Simulation summary

- (La, Sc) co-substituted perovskite SrTiO3 (2 La on Sr sites and 2 Sc on Ti sites per 8 formula units), single quasirandom configuration, fully relaxed at zero pressure: DFT-LDA (remark: not checked against measurements) total energy relative to the perovskite end members (0.75 SrTiO3 + 0.25 LaScO3) 56.2 meV per formula unit
- a (111) superlattice of perovskite SrTiO3 and LaScO3, 3 and 1 cation planes in turn, stress-free: r2SCAN+rVV10 (remark: not checked against measurements) total energy relative to the perovskite end members (0.75 SrTiO3 + 0.25 LaScO3) 23.5 meV per formula unit